h-boron nitride, Mg(B) center, at the measured lattice, charge +1, spin 1, about C3v symmetry, nucleus: B with 3 N at 1.43 to 1.45 Å, 1.43 Å from the atom with the most spin, mean of 6 alike
functional: HSE06 hybrid DFT
remark: in a test radical the isotropic part was over 25% off the all-electron value
isotropic ¹¹B hyperfine coupling constant: -5.63 MHz
¹¹B anisotropic hyperfine constant b (A∥ = a + 2b): 2.21 MHz